First-principles data

C-site Ti in zinc blende SiC (charge +1, 1 unpaired electron, Ti relaxed off the site, like an interstitial beside a vacancy, no free-carrier scattering) was studied in HSE06 (partly with r²SCAN force constants) + T-matrix and Boltzmann transport (remark: the same calculation in r2SCAN missed its lab check on dopants that give free carriers; the defect's scattering is probably a little low; leaves out scattering by the defect's spin or reorientation; may not be converged in the phonon mesh; from a small supercell, whose images affect the defect strongly), where its critical defect concentration for a 10% drop in κ$_L$ at room temperature equals 1.9e+18 cm^-3 and its critical defect concentration for a 50% drop in κ$_L$ at room temperature equals 3.5e+19 cm^-3.
Ta on Ge's site in diamond-cubic Ge (space group Fd-3m) (charge +1, Ta relaxed off the site, like an interstitial beside a vacancy, no free-carrier scattering) was studied in HSE06 (partly with r²SCAN force constants) + T-matrix and Boltzmann transport (remark: the same calculation in r2SCAN missed its lab check on dopants that give free carriers; from a small supercell, whose images affect the defect strongly), where its critical defect concentration for a 10% drop in κ$_L$ at room temperature equals 5e+18 cm^-3 and its critical defect concentration for a 50% drop in κ$_L$ at room temperature equals 7.8e+19 cm^-3.
Within r²SCAN + T-matrix and Boltzmann transport, Cu on Ga's site in wurtzite GaN (space group P63mc) (neutral, 2 unpaired electrons, averaged over directions) (remark: this method missed its lab check; leaves out scattering by the defect's spin or reorientation; rough, as its electronic state depends on the k-points) is found to have a critical defect concentration for a 10% drop in κ$_L$ at room temperature of 8e+18 cm^-3 and a critical defect concentration for a 50% drop in κ$_L$ at room temperature of 9.4e+19 cm^-3.
Zn-site Mn in wurtzite ZnO (space group P6$_3$mc, No. 186) (neutral, 5 unpaired electrons, averaged over directions) was studied in HSE06 (partly with r²SCAN force constants) + T-matrix and Boltzmann transport (remark: the same calculation in r2SCAN missed its lab check; leaves out scattering by the defect's spin or reorientation), where its critical defect concentration for a 10% drop in κ$_L$ at room temperature equals 4e+20 cm^-3.
Within PBEsol (partly with r²SCAN force constants) + T-matrix and Boltzmann transport, interstitial As in wurtzite BeO (space group P63mc) (charge +3, no free-carrier scattering, averaged over directions) (remark: the same calculation in r2SCAN missed its lab check on dopants that give free carriers; the defect's scattering is probably a little low) is found to have a critical defect concentration for a 10% drop in κ$_L$ at room temperature of 2.5e+18 cm^-3 and a critical defect concentration for a 50% drop in κ$_L$ at room temperature of 2.9e+19 cm^-3.
Sb-site S in cubic GaSb (charge +1, no free-carrier scattering) was studied in PBEsol (partly with r²SCAN force constants) + T-matrix and Boltzmann transport (remark: the same calculation in r2SCAN missed its lab check on dopants that give free carriers; the defect's scattering is probably a little low; the host's gap nearly or wholly closes in this functional), where its critical defect concentration for a 10% drop in κ$_L$ at room temperature equals 2.3e+19 cm^-3 and its critical defect concentration for a 50% drop in κ$_L$ at room temperature equals 3.4e+20 cm^-3.
B at an interstitial site in zinc blende GaP (charge +1, no free-carrier scattering) was studied in PBEsol (partly with r²SCAN force constants) + T-matrix and Boltzmann transport (remark: the same calculation in r2SCAN missed its lab check on dopants that give free carriers; the defect's scattering is probably a little low; from a small supercell, whose images affect the defect strongly), where its critical defect concentration for a 10% drop in κ$_L$ at room temperature equals 1e+18 cm^-3 and its critical defect concentration for a 50% drop in κ$_L$ at room temperature equals 1.7e+19 cm^-3.
Interstitial Al in ZnInGaO4 (space group R3m) (ordered model, charge +3, no free-carrier scattering, averaged over directions) was studied in PBEsol (partly with r²SCAN force constants) + T-matrix and Boltzmann transport (remark: the same calculation in r2SCAN missed its lab check on dopants that give free carriers; the defect's scattering is probably a little low; the real, disordered material conducts heat much less well), where its critical defect concentration for a 10% drop in κ$_L$ at room temperature equals 1.2e+19 cm^-3 and its critical defect concentration for a 50% drop in κ$_L$ at room temperature equals 2.1e+20 cm^-3.